Simulation summary

a learned potential (on structures that it relaxed and DFT didn't) run on SrLaCu4 (Pmmm), ion: Cu, by: vacancy, directions: 1 finished: migration barrier for Cu by vacancies along the easiest path, by a learned potential = 0.38 eV
a learned potential (on structures that it relaxed and DFT didn't) run on CuGeAsSe (R3m), ion: Cu, by: vacancy, directions: 1 finished: migration barrier for Cu by vacancies along the easiest path, by a learned potential = 0.85 eV